Simulation summary

Task: estimate the PBEsol result for a gallium-on-zinc substitution in zincite (ZnO) (defect charge of +1).
Answer: on-site spring constant k_min of gallium in the most compliant direction 18.9 eV/Å², Ga self-force constant in the principal direction of intermediate stiffness 20.0 eV/Å² and largest eigenvalue of the on-site force-constant matrix of Ga 20.0 eV/Å²

Q: What does HSE06 give for a gallium-on-aluminum substitution in α-Al₂O₃ (space group R3̄c) (q = -2, with off-site relaxation of the gallium atom)?
A: The on-site spring constant k_min of gallium in the most compliant direction is 5.0 eV/Å², the Ga self-force constant in the principal direction of intermediate stiffness is 12.0 eV/Å² and the largest eigenvalue of the on-site force-constant matrix of Ga is 12.0 eV/Å².

Q: What does r2SCAN give for a gallium-on-magnesium substitution in B1 MgO (defect charge of +1)?
A: The direction-independent on-site spring constant k of gallium is 16.8 eV/Å².

Task: estimate the HSE06 result for a gallium-on-germanium substitution in rutile GeO₂ (defect charge of -1).
Answer: on-site spring constant k_min of gallium in the most compliant direction 15.9 eV/Å², Ga self-force constant in the principal direction of intermediate stiffness 15.9 eV/Å² and largest eigenvalue of the on-site force-constant matrix of Ga 28.2 eV/Å²